Simulation summary

Y4Au3Cd in P4/mmm
functional: r²SCAN+SOC
V/N: 23.7 Å³ per atom

ordered WOI2.5Br1.5 in P1
functional: DFT (r2SCAN)
electron band mass: 0.38 m_e

NaYRuH6 in F-43m
functional: N12
formation enthalpy: -0.37 eV atom⁻¹

GeSi3C3Sn in Pmm2
functional: HLE17
near-Fermi-level density of states (DOS, window half-width ≈ 0.2 eV): 0.179 states/eV per atom

NaIF6 in R-3
functional: hybrid DFT (HSE06)
calculated smallest direct gap: 4.837 eV

PoGa2S4 in I4/m
functional: DFT (PBEsol)
bulk elastic modulus: 21 GPa

LuTi2Al2Ga2 in Imm2
functional: DFT (PBEsol)
longitudinal wave speed c_L in a polycrystal: 5.532 km/s
polycrystalline transverse sound velocity: 3.268 km/s
θ_D from the mean sound velocity: 418.2 K

CdLiNaO2 in P3m1, -3% isotropic strain within the (11-20) plane
functional: DFT (PBEsol)
remark: doubtful
⟨ε_∞⟩: 4.462
mean long-wavelength refractive index: 2.112

BaTiS3 in R-3c
functional: vdW-DF-C09
formation enthalpy: -2.02 eV atom⁻¹

hexagonal GaP, +3% isotropic strain within the (11-20) plane
functional: DFT (PBEsol)
strain energy: 19.26 meV per atom
average in-plane stress (σ_xx + σ_yy)/2 (tensile > 0): 5.194 GPa

TaNb2TiC4 in P3m1
functional: DFT (PBEsol)
lowest q = 0 optical phonon frequency ν_opt (minus sign if imaginary): 96.42 cm^-1

ordered Ta0.5Nb0.5Mo3 in Amm2
functional: TPSS
near-Fermi-level density of states (DOS, window half-width ≈ 0.2 eV): 0.513 states/eV per atom